Calculated properties

HSE06+D3 predicts that BSe (R3m) has a lattice constant a of 3.218 angstrom, a length of lattice vector c of 21.97 angstrom, a density ρ of 4.541 g/cm³, a mean distance to the closest neighbouring atom of 1.893 angstrom and a mean spacing of neighbouring layers of 7.323 angstrom.

r2SCAN predicts that S(F) in lutetium(III) fluoride (Pm-3m) (site fraction 1/24) has a lattice constant a of 4.240 angstrom, an avg. dopant–NN distance (2 neighbors) of 2.673 angstrom and a relative variation of the volume per atom of -1.856 %.

r2SCAN gives GaInAgLa (F-43m) a lattice constant a of 7.188 angstrom.

r2SCAN gives Mo(Zr) in Al2NiIr2MnZr2 (P-4m2) (site fraction 1/8) a lattice constant a of 4.364 angstrom, a length of lattice vector c of 6.234 angstrom, an avg. dopant–NN distance (8 neighbors) of 2.576 angstrom and a relative variation of the volume per atom of -0.988 %.